First-principles data

At the r²SCAN with spin–orbit coupling level, p-type conduction in Hf2SeS3 (P-3m1, No. 164) (remark: The undoped crystal's own electrons and holes change the coefficient by 10 μV/K or more up to 10¹⁸ per cm³ at 900 K, and the second set's often at heavier doping and lower temperature too. Those values hang on the gap, and on giving electrons and holes the same relaxation time. r2SCAN usually makes a gap too narrow. HSE06 gives these bands a gap of 1.44 eV) shows a Seebeck coefficient at 900 K and a carrier concentration of 1e+18 cm⁻³ of 584 uV/K, a Seebeck coefficient at 900 K and a carrier concentration of 1e+19 cm⁻³ of 500 uV/K, a Seebeck coefficient at 900 K and a carrier concentration of 1e+20 cm⁻³ of 305 uV/K and a Seebeck coefficient at 900 K and a carrier concentration of 1e+21 cm⁻³ of 121 uV/K. At the r²SCAN with spin–orbit coupling level, holes in LiSrAs (Pnma) shows a Seebeck coefficient at 900 K and a carrier concentration of 1e+18 cm⁻³ of 610 uV/K, a Seebeck coefficient at 900 K and a carrier concentration of 1e+19 cm⁻³ of 413 uV/K, a Seebeck coefficient at 900 K and a carrier concentration of 1e+20 cm⁻³ of 230 uV/K and a Seebeck coefficient at 900 K and a carrier concentration of 1e+21 cm⁻³ of 98 uV/K. According to r²SCAN with spin–orbit coupling, p-type conduction in tetragonal CaTiO3 perovskite has a Seebeck coefficient at 900 K and a carrier concentration of 1e+18 cm⁻³ of 862 uV/K, a Seebeck coefficient at 900 K and a carrier concentration of 1e+19 cm⁻³ of 664 uV/K, a Seebeck coefficient at 900 K and a carrier concentration of 1e+20 cm⁻³ of 466 uV/K and a Seebeck coefficient at 900 K and a carrier concentration of 1e+21 cm⁻³ of 270 uV/K. At the HSE06 with spin–orbit coupling level, CB electrons in MoSeS (P-3m1, No. 164) shows a Seebeck coefficient at 900 K and a carrier concentration of 1e+18 cm⁻³ of -748 uV/K, a Seebeck coefficient at 900 K and a carrier concentration of 1e+19 cm⁻³ of -559 uV/K, a Seebeck coefficient at 900 K and a carrier concentration of 1e+20 cm⁻³ of -362 uV/K and a Seebeck coefficient at 900 K and a carrier concentration of 1e+21 cm⁻³ of -175 uV/K. At the r²SCAN with spin–orbit coupling level, CB electrons in Na3BeAlSi2O8 (P21212, No. 18) shows a Seebeck coefficient at 900 K and a carrier concentration of 1e+18 cm⁻³ of -547 uV/K, a Seebeck coefficient at 900 K and a carrier concentration of 1e+19 cm⁻³ of -350 uV/K and a Seebeck coefficient at 900 K and a carrier concentration of 1e+20 cm⁻³ of -166 uV/K. According to HSE06 with spin–orbit coupling, holes in LaS2 (Pnma) has a Seebeck coefficient at 900 K and a carrier concentration of 1e+18 cm⁻³ of 693 uV/K, a Seebeck coefficient at 900 K and a carrier concentration of 1e+19 cm⁻³ of 497 uV/K, a Seebeck coefficient at 900 K and a carrier concentration of 1e+20 cm⁻³ of 299 uV/K and a Seebeck coefficient at 900 K and a carrier concentration of 1e+21 cm⁻³ of 106 uV/K. At the r²SCAN with spin–orbit coupling level, p-type conduction in Sr6SbP3 (P21/m, No. 11) (remark: The undoped crystal's own electrons and holes change the coefficient by 10 μV/K or more up to 10¹⁸ per cm³ at 900 K, and the second set's often at heavier doping and lower temperature too. Those values hang on the gap, and on giving electrons and holes the same relaxation time. r2SCAN usually makes a gap too narrow. HSE06 gives these bands a gap of 1.28 eV) shows a Seebeck coefficient at 900 K and a carrier concentration of 1e+18 cm⁻³ of 615 uV/K, a Seebeck coefficient at 900 K and a carrier concentration of 1e+19 cm⁻³ of 447 uV/K, a Seebeck coefficient at 900 K and a carrier concentration of 1e+20 cm⁻³ of 247 uV/K and a Seebeck coefficient at 900 K and a carrier concentration of 1e+21 cm⁻³ of 28 uV/K. According to r²SCAN with spin–orbit coupling, CB electrons in Hg3Te2Cl2 (I213, No. 199) has a Seebeck coefficient at 900 K and a carrier concentration of 1e+18 cm⁻³ of -660 uV/K, a Seebeck coefficient at 900 K and a carrier concentration of 1e+19 cm⁻³ of -462 uV/K, a Seebeck coefficient at 900 K and a carrier concentration of 1e+20 cm⁻³ of -268 uV/K and a Seebeck coefficient at 900 K and a carrier concentration of 1e+21 cm⁻³ of -101 uV/K. According to r²SCAN with spin–orbit coupling, CB electrons in CuGaSiSe4 (I-4, No. 82) has a Seebeck coefficient at 900 K and a carrier concentration of 1e+18 cm⁻³ of -563 uV/K, a Seebeck coefficient at 900 K and a carrier concentration of 1e+19 cm⁻³ of -371 uV/K, a Seebeck coefficient at 900 K and a carrier concentration of 1e+20 cm⁻³ of -209 uV/K and a Seebeck coefficient at 900 K and a carrier concentration of 1e+21 cm⁻³ of -103 uV/K. At the HSE06 with spin–orbit coupling level, p-type conduction in CuAu-ordered InAlAs2 (P-4m2, No. 115) shows a Seebeck coefficient at 900 K and a carrier concentration of 1e+18 cm⁻³ of 630 uV/K, a Seebeck coefficient at 900 K and a carrier concentration of 1e+19 cm⁻³ of 434 uV/K, a Seebeck coefficient at 900 K and a carrier concentration of 1e+20 cm⁻³ of 252 uV/K and a Seebeck coefficient at 900 K and a carrier concentration of 1e+21 cm⁻³ of 115 uV/K. According to HSE06 with spin–orbit coupling, p-type conduction in B1 BaS has a Seebeck coefficient at 900 K and a carrier concentration of 1e+18 cm⁻³ of 827 uV/K, a Seebeck coefficient at 900 K and a carrier concentration of 1e+19 cm⁻³ of 628 uV/K, a Seebeck coefficient at 900 K and a carrier concentration of 1e+20 cm⁻³ of 432 uV/K and a Seebeck coefficient at 900 K and a carrier concentration of 1e+21 cm⁻³ of 244 uV/K. According to HSE06 with spin–orbit coupling, electrons in Li2Ti3O7 (P21/m) has a Seebeck coefficient at 900 K and a carrier concentration of 1e+18 cm⁻³ of -786 uV/K, a Seebeck coefficient at 900 K and a carrier concentration of 1e+19 cm⁻³ of -587 uV/K, a Seebeck coefficient at 900 K and a carrier concentration of 1e+20 cm⁻³ of -390 uV/K and a Seebeck coefficient at 900 K and a carrier concentration of 1e+21 cm⁻³ of -197 uV/K. At the r²SCAN with spin–orbit coupling level, CB electrons in LiErGe (P-62m, No. 189) (remark: The undoped crystal's own electrons and holes change the coefficient by 10 μV/K or more up to 10²⁰ per cm³ at 300 K, up to 10²⁰ at 600 K and up to 10²⁰ at 900 K, and the second set's often at heavier doping and lower temperature too. Those values hang on the overlap, and on giving electrons and holes the same relaxation time. r2SCAN can close a real gap. In the DFT code and without spin-orbit coupling, HSE06 gives these bands no gap) shows a Seebeck coefficient at 900 K and a carrier concentration of 1e+18 cm⁻³ of -25 uV/K, a Seebeck coefficient at 900 K and a carrier concentration of 1e+19 cm⁻³ of -27 uV/K, a Seebeck coefficient at 900 K and a carrier concentration of 1e+20 cm⁻³ of -45 uV/K and a Seebeck coefficient at 900 K and a carrier concentration of 1e+21 cm⁻³ of -45 uV/K. According to r²SCAN with spin–orbit coupling, holes in Y6WO12 (R-3) has a Seebeck coefficient at 900 K and a carrier concentration of 1e+18 cm⁻³ of 846 uV/K, a Seebeck coefficient at 900 K and a carrier concentration of 1e+19 cm⁻³ of 648 uV/K, a Seebeck coefficient at 900 K and a carrier concentration of 1e+20 cm⁻³ of 450 uV/K and a Seebeck coefficient at 900 K and a carrier concentration of 1e+21 cm⁻³ of 250 uV/K. According to HSE06 with spin–orbit coupling, CB electrons in 8H-SiC has a Seebeck coefficient at 900 K and a carrier concentration of 1e+18 cm⁻³ of -635 uV/K, a Seebeck coefficient at 900 K and a carrier concentration of 1e+19 cm⁻³ of -437 uV/K, a Seebeck coefficient at 900 K and a carrier concentration of 1e+20 cm⁻³ of -245 uV/K and a Seebeck coefficient at 900 K and a carrier concentration of 1e+21 cm⁻³ of -82 uV/K. At the HSE06 with spin–orbit coupling level, p-type conduction in Ba4Se3S (R-3m, No. 166) shows a Seebeck coefficient at 900 K and a carrier concentration of 1e+18 cm⁻³ of 717 uV/K, a Seebeck coefficient at 900 K and a carrier concentration of 1e+19 cm⁻³ of 519 uV/K, a Seebeck coefficient at 900 K and a carrier concentration of 1e+20 cm⁻³ of 325 uV/K and a Seebeck coefficient at 900 K and a carrier concentration of 1e+21 cm⁻³ of 154 uV/K. According to r²SCAN with spin–orbit coupling, p-type conduction in Na3In(PO4)2 (C2/m, No. 12) has a Seebeck coefficient at 900 K and a carrier concentration of 1e+18 cm⁻³ of 762 uV/K, a Seebeck coefficient at 900 K and a carrier concentration of 1e+19 cm⁻³ of 564 uV/K, a Seebeck coefficient at 900 K and a carrier concentration of 1e+20 cm⁻³ of 366 uV/K and a Seebeck coefficient at 900 K and a carrier concentration of 1e+21 cm⁻³ of 178 uV/K. At the r²SCAN with spin–orbit coupling level, p-type conduction in MgZr(SO4)3 (R3c, No. 161) (remark: The holes are so heavy that they may hop rather than move in bands, which the calculation assumes) shows a Seebeck coefficient at 900 K and a carrier concentration of 1e+18 cm⁻³ of 836 uV/K, a Seebeck coefficient at 900 K and a carrier concentration of 1e+19 cm⁻³ of 637 uV/K, a Seebeck coefficient at 900 K and a carrier concentration of 1e+20 cm⁻³ of 439 uV/K and a Seebeck coefficient at 900 K and a carrier concentration of 1e+21 cm⁻³ of 242 uV/K. According to HSE06 with spin–orbit coupling, electrons in Cd5TeS4 (R3m) has a Seebeck coefficient at 900 K and a carrier concentration of 1e+18 cm⁻³ of -146 uV/K, a Seebeck coefficient at 900 K and a carrier concentration of 1e+19 cm⁻³ of -195 uV/K and a Seebeck coefficient at 900 K and a carrier concentration of 1e+20 cm⁻³ of -75 uV/K. At the HSE06 with spin–orbit coupling level, CB electrons in CH3CsN2O (P212121, No. 19) shows a Seebeck coefficient at 900 K and a carrier concentration of 1e+18 cm⁻³ of -620 uV/K, a Seebeck coefficient at 900 K and a carrier concentration of 1e+19 cm⁻³ of -422 uV/K, a Seebeck coefficient at 900 K and a carrier concentration of 1e+20 cm⁻³ of -233 uV/K and a Seebeck coefficient at 900 K and a carrier concentration of 1e+21 cm⁻³ of -89 uV/K. According to HSE06 with spin–orbit coupling, CB electrons in Ca2MgO3 (P-3m1, No. 164) has a Seebeck coefficient at 900 K and a carrier concentration of 1e+18 cm⁻³ of -698 uV/K, a Seebeck coefficient at 900 K and a carrier concentration of 1e+19 cm⁻³ of -500 uV/K, a Seebeck coefficient at 900 K and a carrier concentration of 1e+20 cm⁻³ of -304 uV/K and a Seebeck coefficient at 900 K and a carrier concentration of 1e+21 cm⁻³ of -131 uV/K. At the r²SCAN with spin–orbit coupling level, CB electrons in NaLi2BP2O8 (P-1, No. 2) shows a Seebeck coefficient at 900 K and a carrier concentration of 1e+18 cm⁻³ of -565 uV/K, a Seebeck coefficient at 900 K and a carrier concentration of 1e+19 cm⁻³ of -368 uV/K and a Seebeck coefficient at 900 K and a carrier concentration of 1e+20 cm⁻³ of -182 uV/K. According to r²SCAN with spin–orbit coupling, p-type conduction in α-SnS (Pnma, No. 62) (remark: The undoped crystal's own electrons and holes change the coefficient by 10 μV/K or more up to 10¹⁸ per cm³ at 900 K, and the second set's often at heavier doping and lower temperature too. Those values hang on the gap, and on giving electrons and holes the same relaxation time. r2SCAN usually makes a gap too narrow. HSE06 gives these bands a gap of 1.17 eV) has a Seebeck coefficient at 900 K and a carrier concentration of 1e+18 cm⁻³ of 565 uV/K, a Seebeck coefficient at 900 K and a carrier concentration of 1e+19 cm⁻³ of 456 uV/K, a Seebeck coefficient at 900 K and a carrier concentration of 1e+20 cm⁻³ of 263 uV/K and a Seebeck coefficient at 900 K and a carrier concentration of 1e+21 cm⁻³ of 103 uV/K. According to r²SCAN with spin–orbit coupling, CB electrons in Sr2CaBi2 (P-3m1, No. 164) (remark: The undoped crystal's own electrons and holes change the coefficient by 10 μV/K or more up to 10¹⁸ per cm³ at 600 K and up to 10¹⁹ at 900 K, and the second set's often at heavier doping and lower temperature too. Those values hang on the gap, and on giving electrons and holes the same relaxation time. r2SCAN usually makes a gap too narrow. HSE06 gives these bands a gap of 0.32 eV) has a Seebeck coefficient at 900 K and a carrier concentration of 1e+18 cm⁻³ of -138 uV/K, a Seebeck coefficient at 900 K and a carrier concentration of 1e+19 cm⁻³ of -303 uV/K, a Seebeck coefficient at 900 K and a carrier concentration of 1e+20 cm⁻³ of -191 uV/K and a Seebeck coefficient at 900 K and a carrier concentration of 1e+21 cm⁻³ of -80 uV/K. According to r²SCAN with spin–orbit coupling, p-type conduction in olivine-type LiScSiO4 has a Seebeck coefficient at 900 K and a carrier concentration of 1e+18 cm⁻³ of 825 uV/K, a Seebeck coefficient at 900 K and a carrier concentration of 1e+19 cm⁻³ of 626 uV/K, a Seebeck coefficient at 900 K and a carrier concentration of 1e+20 cm⁻³ of 428 uV/K and a Seebeck coefficient at 900 K and a carrier concentration of 1e+21 cm⁻³ of 227 uV/K. According to HSE06 with spin–orbit coupling, p-type conduction in Ga2P3O9F3 (P63/m, No. 176) (remark: The holes are so heavy that they may hop rather than move in bands, which the calculation assumes) has a Seebeck coefficient at 900 K and a carrier concentration of 1e+18 cm⁻³ of 884 uV/K, a Seebeck coefficient at 900 K and a carrier concentration of 1e+19 cm⁻³ of 686 uV/K, a Seebeck coefficient at 900 K and a carrier concentration of 1e+20 cm⁻³ of 488 uV/K and a Seebeck coefficient at 900 K and a carrier concentration of 1e+21 cm⁻³ of 290 uV/K. At the HSE06 with spin–orbit coupling level, electrons in C3H5LiO2 (P21/c) shows a Seebeck coefficient at 900 K and a carrier concentration of 1e+18 cm⁻³ of -768 uV/K, a Seebeck coefficient at 900 K and a carrier concentration of 1e+19 cm⁻³ of -569 uV/K, a Seebeck coefficient at 900 K and a carrier concentration of 1e+20 cm⁻³ of -372 uV/K and a Seebeck coefficient at 900 K and a carrier concentration of 1e+21 cm⁻³ of -181 uV/K. At the HSE06 with spin–orbit coupling level, CB electrons in Y3Au3Sb4 (I-43d, No. 220) shows a Seebeck coefficient at 900 K and a carrier concentration of 1e+18 cm⁻³ of -474 uV/K, a Seebeck coefficient at 900 K and a carrier concentration of 1e+19 cm⁻³ of -415 uV/K, a Seebeck coefficient at 900 K and a carrier concentration of 1e+20 cm⁻³ of -235 uV/K and a Seebeck coefficient at 900 K and a carrier concentration of 1e+21 cm⁻³ of -81 uV/K. According to HSE06 with spin–orbit coupling, CB electrons in C6H6AgBF4N4 (Pc, No. 7) has a Seebeck coefficient at 900 K and a carrier concentration of 1e+18 cm⁻³ of -758 uV/K, a Seebeck coefficient at 900 K and a carrier concentration of 1e+19 cm⁻³ of -560 uV/K, a Seebeck coefficient at 900 K and a carrier concentration of 1e+20 cm⁻³ of -361 uV/K and a Seebeck coefficient at 900 K and a carrier concentration of 1e+21 cm⁻³ of -159 uV/K. According to r²SCAN with spin–orbit coupling, p-type conduction in MgHg3Te4 (P-43m, No. 215) (remark: The undoped crystal's own electrons and holes change the coefficient by 10 μV/K or more up to 10¹⁸ per cm³ at 300 K, up to 10¹⁹ at 600 K and up to 10¹⁹ at 900 K, and the second set's often at heavier doping and lower temperature too. Those values, of which some even have their sign reversed, hang on the gap, and on giving electrons and holes the same relaxation time. r2SCAN usually makes a gap too narrow. HSE06 gives these bands a gap of 0.48 eV) has a Seebeck coefficient at 900 K and a carrier concentration of 1e+18 cm⁻³ of -80 uV/K, a Seebeck coefficient at 900 K and a carrier concentration of 1e+19 cm⁻³ of 106 uV/K, a Seebeck coefficient at 900 K and a carrier concentration of 1e+20 cm⁻³ of 224 uV/K and a Seebeck coefficient at 900 K and a carrier concentration of 1e+21 cm⁻³ of 93 uV/K. At the HSE06 with spin–orbit coupling level, CB electrons in bixbyite In2O3 (Ia-3, No. 206) shows a Seebeck coefficient at 900 K and a carrier concentration of 1e+18 cm⁻³ of -444 uV/K, a Seebeck coefficient at 900 K and a carrier concentration of 1e+19 cm⁻³ of -251 uV/K and a Seebeck coefficient at 900 K and a carrier concentration of 1e+20 cm⁻³ of -93 uV/K. At the HSE06 with spin–orbit coupling level, p-type conduction in Ti2FeNiSb2 (R3m, No. 160) shows a Seebeck coefficient at 900 K and a carrier concentration of 1e+18 cm⁻³ of 813 uV/K, a Seebeck coefficient at 900 K and a carrier concentration of 1e+19 cm⁻³ of 630 uV/K, a Seebeck coefficient at 900 K and a carrier concentration of 1e+20 cm⁻³ of 432 uV/K and a Seebeck coefficient at 900 K and a carrier concentration of 1e+21 cm⁻³ of 241 uV/K.